DFT results

OH-terminated amorphous SiO2 (4.1 OH nm⁻²), etch step (*O)3SiF + SF4(g) → (*O)2SiF2 + *OSF3 (SF4 breaking the Si-O back bond), at the Si that starts bonded to F at 1.58, O at 1.60, O at 1.61 and O at 1.63 Å, whose 1.60 Å bond breaks, 1.45 nm² cell / transition-state theory on rev-vdW-DF2//r²SCAN+rVV10 (remark: r2SCAN+rVV10 missed its lab check on barriers; one patch of a glass that a learned potential made; one site of one small amorphous model; the reference surface relaxed to a lower form; the surface is metastable, as it has a lower form) / log10 of the reaction rate per free site in s⁻¹ from the gas phase at 1 Torr and 25 °C: -7.7 / log10 of the reaction rate per free site in s⁻¹ from the gas phase at 1 Torr and 250 °C: -4.2 / log10 of the reaction rate per free site in s⁻¹ from the gas phase at 1 Torr and 600 °C: -2.1 / log10(k/s⁻¹) for barrier crossing from the adsorbed state at 25 °C: -3.9 / log10(k/s⁻¹) for barrier crossing from the adsorbed state at 250 °C: 2.7 / log10(k/s⁻¹) for barrier crossing from the adsorbed state at 600 °C: 6.2
reaction H2* → 2 H* on Mo(110) precovered with 2.3 PhEt per nm², 1.75 nm² cell, PhEt: ethylbenzene / optB88-vdW//rev-vdW-DF2 (remark: the same calculation in rev-vdW-DF2 missed its lab check on clean surfaces' barriers; it may split as it lands) / forward barrier Ea,fwd, referenced to the adsorbed reactant: 0.10 eV